Computed values

Cu/Cu(111), single adatom at a B-type step with alternating Cu and Ag edge atoms | RPBE (remark: the adatom is metastable, as it's lower once it enters or rearranges the surface; the added element's arrangement is assumed) | E(step foot) − E(terrace) -0.435 eV